Computed values

According to rev-vdW-DF2, solid Cr(C20H30Si) (C20H30Si has SMILES Cc1c(C)c(C)[c-]([Si](C)(C)[c-]2c(C)c(C)c(C)c2C)c1C) (4 formula units per primitive cell of the P1̄ molecular crystal) (remark: this method missed its lab check on differences between like compounds; this functional's sublimation energies depend on the pseudopotentials) has an electronic energy change on sublimation (no vibrational terms) of 128.9 kJ/mol, a ΔH_sub(298 K) estimated as ΔE_static − 2RT of 124.0 kJ/mol, a cohesive energy of the crystal relative to unrelaxed molecules of 133.5 kJ/mol and a monomer relaxation energy E(optimized) − E(crystal geometry) of -4.5 kJ/mol.
At the PBE0-D4//rev-vdW-DF2 level, solid Co(C9H18N)4 (C9H18N has SMILES CC(C)(C)C(=[N-])C(C)(C)C) (2 formula units per primitive cell of the P1̄ molecular crystal) (remark: the same calculation in rev-vdW-DF2 missed its lab check on differences between like compounds; the functionals differ unusually, so an electronic state is unsure) shows an electronic energy change on sublimation (no vibrational terms) of 121.8 kJ/mol, a ΔH_sub(298 K) estimated as ΔE_static − 2RT of 116.8 kJ/mol and a D4 contribution to ΔE_sub (static) of 163.7 kJ/mol.
According to PBE0-D4//rev-vdW-DF2, solid Bi(C10H21O)3 (C10H21O has SMILES CC(C)C([O-])(C(C)C)C(C)C) (4 formula units per primitive cell of the P21/c molecular crystal) (remark: the same calculation in rev-vdW-DF2 missed its lab check on differences between like compounds) has an electronic energy change on sublimation (no vibrational terms) of 136.5 kJ/mol, a ΔH_sub(298 K) estimated as ΔE_static − 2RT of 131.6 kJ/mol and a D4 contribution to ΔE_sub (static) of 163.6 kJ/mol.
According to r2SCAN+rVV10//rev-vdW-DF2, solid Ni(C14H14) (C14H14 has SMILES C(=CCc1cc[cH-]c1)Cc1cc[cH-]c1) (8 formula units per primitive cell of the P21/c molecular crystal) (remark: the same calculation in rev-vdW-DF2 missed its lab check on differences between like compounds) has an electronic energy change on sublimation (no vibrational terms) of 107.0 kJ/mol and a ΔH_sub(298 K) estimated as ΔE_static − 2RT of 102.0 kJ/mol.
According to rev-vdW-DF2, the sublimation Mn2(C9H20N3)2(hmds)2(s) → Mn2(C9H20N3)2(hmds)2(g) (C9H20N3 has SMILES CCN(CC)C(=[N-])N(CC)CC) (2 formula units per primitive cell of the P1̄ molecular crystal) (remark: this method missed its lab check on differences between like compounds; the crystal's bond lengths may be wrong, to judge by measurements; this functional's sublimation energies depend on the pseudopotentials) has an electronic energy change on sublimation (no vibrational terms) of 192.3 kJ/mol, a ΔH_sub(298 K) estimated as ΔE_static − 2RT of 187.4 kJ/mol, a cohesive energy of the crystal relative to unrelaxed molecules of 203.0 kJ/mol and a monomer relaxation energy E(optimized) − E(crystal geometry) of -10.7 kJ/mol.
According to r2SCAN+rVV10//rev-vdW-DF2, solid Sc(C12H24N3)3 (C12H24N3 has SMILES CC(C)N=C([N-]C(C)C)N1CCCCC1) (molecular crystal, space group P-1, 2 formula units per primitive cell, hypothetical packing copied from the Ce analogue) (remark: the same calculation in rev-vdW-DF2 missed its lab check on differences between like compounds) has an electronic energy change on sublimation (no vibrational terms) of 183.7 kJ/mol and a ΔH_sub(298 K) estimated as ΔE_static − 2RT of 178.7 kJ/mol.
According to rev-vdW-DF2, solid Pt(C12H27O4Si)(cod)(Me) (C12H27O4Si has SMILES CC(C)(C)O[Si]([O-])(OC(C)(C)C)OC(C)(C)C) (4 formula units per primitive cell of the P21/c molecular crystal) (remark: this method missed its lab check on differences between like compounds; this functional's sublimation energies depend on the pseudopotentials) has an electronic energy change on sublimation (no vibrational terms) of 139.0 kJ/mol, a ΔH_sub(298 K) estimated as ΔE_static − 2RT of 134.0 kJ/mol, a cohesive energy of the crystal relative to unrelaxed molecules of 152.4 kJ/mol and a monomer relaxation energy E(optimized) − E(crystal geometry) of -13.4 kJ/mol.
At the r2SCAN+rVV10//rev-vdW-DF2 level, solid Yb(hmds)2(tmeda) (2 formula units per primitive cell of the C2/c molecular crystal) (remark: the same calculation in rev-vdW-DF2 missed its lab check on differences between like compounds) shows an electronic energy change on sublimation (no vibrational terms) of 161.2 kJ/mol and a ΔH_sub(298 K) estimated as ΔE_static − 2RT of 156.2 kJ/mol.
At the rev-vdW-DF2 level, solid La(ptac)3(bipy) (molecular crystal, P1̄ symmetry, primitive-cell Z = 2, hypothetical structure with the Ce analogue as template) (remark: this method missed its lab check on differences between like compounds; this functional's sublimation energies depend on the pseudopotentials) shows an electronic energy change on sublimation (no vibrational terms) of 213.4 kJ/mol, a ΔH_sub(298 K) estimated as ΔE_static − 2RT of 208.4 kJ/mol, a cohesive energy of the crystal relative to unrelaxed molecules of 230.1 kJ/mol and a monomer relaxation energy E(optimized) − E(crystal geometry) of -16.7 kJ/mol.
At the r2SCAN-D4//rev-vdW-DF2 level, solid Ta(C5H15N2Si)2(NHtBu)(NtBu) (C5H15N2Si has SMILES CN(C)[N-][Si](C)(C)C) (molecular crystal, P21/c, Z = 4 per primitive cell, hypothetical packing taken from the Nb analogue, ordered model of a disordered structure) (remark: the same calculation in rev-vdW-DF2 missed its lab check on differences between like compounds) shows an electronic energy change on sublimation (no vibrational terms) of 115.0 kJ/mol, a ΔH_sub(298 K) estimated as ΔE_static − 2RT of 110.1 kJ/mol and a D4 contribution to ΔE_sub (static) of 85.8 kJ/mol.
At the r2SCAN-D4//rev-vdW-DF2 level, solid Nd(C5H4SiMe3)3 (C5H4SiMe3 has SMILES C[Si](C)(C)c1cc[cH-]c1) (molecular crystal, space group Pbca, 8 formula units per primitive cell) (remark: the same calculation in rev-vdW-DF2 missed its lab check on differences between like compounds) shows an electronic energy change on sublimation (no vibrational terms) of 128.9 kJ/mol, a ΔH_sub(298 K) estimated as ΔE_static − 2RT of 124.0 kJ/mol and a D4 contribution to ΔE_sub (static) of 95.0 kJ/mol.
According to rev-vdW-DF2, solid Cu3(C11H24N3)2(NMe2) (C11H24N3 has SMILES CN(C)C(=NC(C)(C)C)[N-]C(C)(C)C) (molecular crystal, space group P21/c, 4 formula units per primitive cell) (remark: this method missed its lab check on differences between like compounds; this functional's sublimation energies depend on the pseudopotentials) has an electronic energy change on sublimation (no vibrational terms) of 150.6 kJ/mol, a ΔH_sub(298 K) estimated as ΔE_static − 2RT of 145.7 kJ/mol, a cohesive energy of the crystal relative to unrelaxed molecules of 161.3 kJ/mol and a monomer relaxation energy E(optimized) − E(crystal geometry) of -10.7 kJ/mol.
According to PBE0-D4//rev-vdW-DF2, solid Zr(C15H39N4Si3)(Me) (C15H39N4Si3 has SMILES C[Si](C)(C)[N-]CCN(CC[N-][Si](C)(C)C)CC[N-][Si](C)(C)C) (molecular crystal, orthorhombic, Pbca, Z = 8) (remark: the same calculation in rev-vdW-DF2 missed its lab check on differences between like compounds) has an electronic energy change on sublimation (no vibrational terms) of 104.3 kJ/mol, a ΔH_sub(298 K) estimated as ΔE_static − 2RT of 99.3 kJ/mol and a D4 contribution to ΔE_sub (static) of 124.6 kJ/mol.
At the rev-vdW-DF2 level, the sublimation Al2(C11H21N3Si2)2(Me)2(s) → Al2(C11H21N3Si2)2(Me)2(g) (C11H21N3Si2 has SMILES C[Si](C)(C)N=c1cccc([N-][Si](C)(C)C)[n-]1) (4 formula units per primitive cell of the P21/c molecular crystal) (remark: this method missed its lab check on differences between like compounds; this functional's sublimation energies depend on the pseudopotentials) shows an electronic energy change on sublimation (no vibrational terms) of 157.9 kJ/mol, a ΔH_sub(298 K) estimated as ΔE_static − 2RT of 153.0 kJ/mol, a cohesive energy of the crystal relative to unrelaxed molecules of 167.9 kJ/mol and a monomer relaxation energy E(optimized) − E(crystal geometry) of -9.9 kJ/mol.
According to r2SCAN-D4//rev-vdW-DF2, solid In(C8H7F3NO2)3 (C8H7F3NO2 has SMILES Cc1nc(C=C([O-])C(F)(F)F)oc1C) (molecular crystal, space group Pbca, 8 formula units per primitive cell, hypothetical packing copied from the Al analogue) (remark: the same calculation in rev-vdW-DF2 missed its lab check on differences between like compounds) has an electronic energy change on sublimation (no vibrational terms) of 160.6 kJ/mol, a ΔH_sub(298 K) estimated as ΔE_static − 2RT of 155.6 kJ/mol and a D4 contribution to ΔE_sub (static) of 104.1 kJ/mol.
At the r2SCAN-D4//rev-vdW-DF2 level, the sublimation Ti2(hmds)2(C3H9NSi)2(NMe2)2(s) → Ti2(hmds)2(C3H9NSi)2(NMe2)2(g) (C3H9NSi has SMILES C[Si](C)(C)[N-2]) (2 formula units per primitive cell of the C2/c molecular crystal) (remark: the same calculation in rev-vdW-DF2 missed its lab check on differences between like compounds) shows an electronic energy change on sublimation (no vibrational terms) of 156.3 kJ/mol, a ΔH_sub(298 K) estimated as ΔE_static − 2RT of 151.3 kJ/mol and a D4 contribution to ΔE_sub (static) of 114.8 kJ/mol.
According to rev-vdW-DF2, the sublimation 1/2 Ti2(thd)2(OiPr)6(s) → TiC20H40O5(g) (molecular crystal, P1̄, 1 formula unit per primitive cell, model packing from the Hf analogue (not observed), disordered crystal approximated by an ordered cell) (remark: this method missed its lab check on differences between like compounds; this functional's sublimation energies depend on the pseudopotentials) has an electronic energy change on sublimation (no vibrational terms) of 166.8 kJ/mol and a molar enthalpy of sublimation at T = 298 K of 162.9 kJ/mol.
At the PBE0-D4//rev-vdW-DF2 level, solid Fe(C10H14O2)(CO)3 (C10H14O2 has SMILES CCCC(=O)OC1=CC=CCC1) (4 formula units per primitive cell of the P21/c molecular crystal) (remark: the same calculation in rev-vdW-DF2 missed its lab check on differences between like compounds) shows an electronic energy change on sublimation (no vibrational terms) of 92.6 kJ/mol, a molar enthalpy of sublimation at T = 298 K of 87.3 kJ/mol and a D4 contribution to ΔE_sub (static) of 102.7 kJ/mol.
According to r2SCAN-D4//rev-vdW-DF2, the sublimation Ga2(C9H14N2)2(Me)2(s) → Ga2(C9H14N2)2(Me)2(g) (C9H14N2 has SMILES CC(C)(C)[N-]Cc1ccc[n-]1) (molecular crystal, C2/c symmetry, primitive-cell Z = 4, hypothetical structure with the Al analogue as template) (remark: the same calculation in rev-vdW-DF2 missed its lab check on differences between like compounds) has an electronic energy change on sublimation (no vibrational terms) of 148.2 kJ/mol, a ΔH_sub(298 K) estimated as ΔE_static − 2RT of 143.2 kJ/mol and a D4 contribution to ΔE_sub (static) of 91.1 kJ/mol.
According to rev-vdW-DF2, solid Cd(C12H28NP2Te2)2 (C12H28NP2Te2 has SMILES CC(C)P(=[Te])(N=P([Te-])(C(C)C)C(C)C)C(C)C) (4 formula units per primitive cell of the P1̄ molecular crystal) (remark: this method missed its lab check on differences between like compounds; this functional's sublimation energies depend on the pseudopotentials) has an electronic energy change on sublimation (no vibrational terms) of 218.0 kJ/mol, a ΔH_sub(298 K) estimated as ΔE_static − 2RT of 213.0 kJ/mol, a cohesive energy of the crystal relative to unrelaxed molecules of 219.5 kJ/mol and a monomer relaxation energy E(optimized) − E(crystal geometry) of -1.5 kJ/mol.
At the PBE0-D4//rev-vdW-DF2 level, the sublimation 1/2 Ti2(C7H17N2O)4O2(s) → TiC14H34N4O3(g) (C7H17N2O has SMILES CN(C)CC([O-])CN(C)C) (molecular solid with C2/c symmetry, 2-formula-unit primitive cell, idealized ordered version of a disordered crystal) (remark: the same calculation in rev-vdW-DF2 missed its lab check on differences between like compounds) shows an electronic energy change on sublimation (no vibrational terms) of 187.8 kJ/mol and a ΔH_sub(298 K) estimated as ΔE_static − 2RT of 182.8 kJ/mol.
At the rev-vdW-DF2 level, Pt₂(CO)₂Cl₄ sublimation (2 formula units per primitive cell of the P42/m molecular crystal) (remark: this method missed its lab check on differences between like compounds; this functional's sublimation energies depend on the pseudopotentials) shows an electronic energy change on sublimation (no vibrational terms) of 83.3 kJ/mol, a molar enthalpy of sublimation at T = 298 K of 78.5 kJ/mol, a cohesive energy of the crystal relative to unrelaxed molecules of 84.9 kJ/mol and a monomer relaxation energy E(optimized) − E(crystal geometry) of -1.6 kJ/mol.
According to PBE0-D4//rev-vdW-DF2, solid Co(C8H15N2O)2 (C8H15N2O has SMILES CC([O-])=C(C)N=NC(C)(C)C) (molecules packed in space group P21212, Z(primitive) = 6) (remark: the same calculation in rev-vdW-DF2 missed its lab check on differences between like compounds) has an electronic energy change on sublimation (no vibrational terms) of 107.5 kJ/mol, a ΔH_sub(298 K) estimated as ΔE_static − 2RT of 102.5 kJ/mol and a D4 contribution to ΔE_sub (static) of 129.2 kJ/mol.
At the r2SCAN+rVV10//rev-vdW-DF2 level, solid Sc(C17H29)(C8H8) (molecular crystal, space group P21/c, 4 formula units per primitive cell, hypothetical packing copied from the Y analogue) (remark: the same calculation in rev-vdW-DF2 missed its lab check on differences between like compounds) shows an electronic energy change on sublimation (no vibrational terms) of 136.7 kJ/mol and a ΔH_sub(298 K) estimated as ΔE_static − 2RT of 131.8 kJ/mol.